Q: What does r²SCAN give for an As dangling bond (backed by two Ga and one As) near the interface of Al2O3 on As-terminated GaAs(001) (1.2 Å into the GaAs from interface 1, the upper As-terminated (001) face of GaAs against Al2O3, total charge 0, reaction: among the atoms of As• + HCl, a step that breaks Cl-H and forms As-H) (remark: one path at one site in one model; a more direct path may be much lower; not checked against measurements)?
A: The energy of the transition state relative to the neutral passivated site alone and a free H atom is -1.23 eV.